Calculations on Cu4IrNb [F-43m] with GGA-PBEsol yield a νH of 0.311, a longitudinal acoustic velocity (polycrystalline average) of 5.483 km s⁻¹, an isotropic aggregate VS of 2.872 km s⁻¹ and a Debye temperature from elastic constants of 412.4 K.
With r²SCAN, we obtain for V4Cr [R-3m] an average DOS within approximately ±0.2 eV of the Fermi level of 1.328 states/eV per atom.
Calculations on AlFe2Ta [P4/mmm] with HSE yield a calculated electronic band gap of 0.00 eV.
With GGA-PBEsol, we obtain for Li2Cd2PSb [R3m] a C44 of 28.51 GPa, a νH of 0.259, a longitudinal acoustic velocity (polycrystalline average) of 4.151 km s⁻¹, an isotropic aggregate VS of 2.369 km s⁻¹ and a Debye temperature from elastic constants of 282.8 K.
With GGA-PBEsol, we obtain for AgScSrTe3 [Cmcm] a frequency of the lowest Γ-point optical mode (negative values denote imaginary frequencies) of 37.22 cm^-1.
Calculations on BaBiF6 [R-3m] (at 4 GPa) with optB88-vdW yield a calculated electronic band gap of 0.00 eV.
With GGA-PBEsol, we obtain for AsTiV [P-62m] (on the lattice of TiCrAs) a net spin moment of 0.20 Bohr magnetons per atom.
Calculations on BTa2 [I4/mcm] (+1.5% biaxial strain in the (001) plane) with GGA-PBEsol yield an average DOS within approximately ±0.2 eV of the Fermi level of 0.485 states/eV per atom, a ΔE vs. the undeformed cell of 9.222 meV atom⁻¹ and an average in-plane stress (tensile positive) of 7.295 GPa.